Calculated properties

LDA run on La2NiCuGe2 [P-6m2], (11-20)-oriented surface, 4.2 Å slab finished: average DOS within approximately ±0.2 eV of the Fermi level = 0.987 states/eV per atom
r2SCAN run on Sc4PSe2S [P2/m] finished: a-axis length = 6.537 angstrom, b-axis lattice constant = 3.771 angstrom, c-axis lattice parameter = 6.641 angstrom